4H-silicon carbide, point defect Fe_Si, 4H polytype, charge +1, spin 3/2, on the hexagonal site of Si, about C3v symmetry, nucleus: Si with 4 C at 1.87 to 1.91 Å, 3.09 Å from the atom with the most spin, mean of 6 alike; r2SCAN on HSE06 geometries (remark: the ground state is unsure); atomic spin population (Voronoi partitioning): 0.013 electrons
an isolated pair of neutral Fe and Mo atoms, lowest electronic state found, relative to the separate atoms; scalar-relativistic PBE0 (remark: not checked against measurements); interatomic potential energy U(r) at r = 0.6 Å: 978.1 eV; interatomic potential energy U(r) at r = 0.7 Å: 527.8 eV; interatomic potential energy U(r) at r = 0.8 Å: 291.0 eV; interatomic potential energy U(r) at r = 0.9 Å: 166.3 eV; interatomic potential energy U(r) at r = 1 Å: 97.11 eV; interatomic potential energy U(r) at r = 1.1 Å: 56.78 eV
free-standing (101) slab of tetragonal (P42/nmc) HfO2 with 6 cation layers, indexed on a 3.6 × 3.6 × 5.2 Å cell, bare, doped with 1 Zr for Hf per 45 Å² cell, dopants in the outermost cation layer; r2SCAN on r2SCAN+rVV10 geometries (remark: not checked against measurements; the doped film is only metastable); solution energy (taking up monoclinic ZrO2 and giving off monoclinic HfO2): -0.181 eV per Zr; change in the vacuum level difference across the slab relative to the undoped slab (surface closer to the dopants minus surface farther away): -0.03 eV
wurtzite Al0.75Sc0.25N with Mg on 6.25% of the cation sites and compensating vacancies on 2.08% of the N sites, stress-free, one quasi-random Al33Sc12Mg3N47 cell, single domain; r2SCAN+rVV10 (remark: this method missed its lab check); piezoelectric coefficient d33: 18.3 pm/V; piezoelectric coefficient d31: -6.6 pm/V; piezoelectric coefficient d15: -2.7 pm/V; clamped-film piezoelectric coefficient d33,f along c: 11.06 pm/V